Simulation summary

ordered Ga0.875Al0.125As in F-43m, no. 216, Cl interstitial defect (Cl_i), ordered phase of the alloy by DD-RSH-CAM => distance from the Cl atom to its nearest neighbour, Al (charge +1) 2.18 Å, distance from the Cl atom to its nearest neighbour, Al (charge -1) 2.27 Å